DFT results

SevenNet-0+D3(BJ) (machine-learned potential) gives laitakarite (Bi4Se3) (R-3m) (+3% biaxial strain in the (0001) plane, other dimensions held) a lowest Γ-point phonon frequency excluding acoustic modes (imaginary reported as negative) of 21.49 cm^-1.
PET-MAD-S 1.6 (machine-learned potential) predicts that Ra₂YPO₆ (Fm3̄m) has a lowest Γ-point phonon frequency excluding acoustic modes (imaginary reported as negative) of 115.8 cm^-1.
MACE-MPA-0 (machine-learned potential) gives CaNi2Si2N (I4/mmm) a lowest Γ-point phonon frequency excluding acoustic modes (imaginary reported as negative) of 110.1 cm^-1.
MACE-MPA-0 (machine-learned potential) gives RhNiMg₂ (P4/mmm) a lowest Γ-point phonon frequency excluding acoustic modes (imaginary reported as negative) of 78.22 cm^-1.
PBEsol gives LiCd₂GaO₄ (I4̄2m) a lowest Γ-point phonon frequency excluding acoustic modes (imaginary reported as negative) of 104.0 cm^-1.
r2SCAN gives V₃Re (P4/mmm) a lowest Γ-point phonon frequency excluding acoustic modes (imaginary reported as negative) of 153.4 cm^-1.
PET-OMAD-S (machine-learned potential) gives stannite Cu2HgGeS4 (I-42m) (-1% biaxial strain in the (110) plane) a lowest Γ-point phonon frequency excluding acoustic modes (imaginary reported as negative) of 38.74 cm^-1.
PBEsol gives MgAg₂SiTe₄ (I4̄2m) a lowest Γ-point phonon frequency excluding acoustic modes (imaginary reported as negative) of 29.50 cm^-1.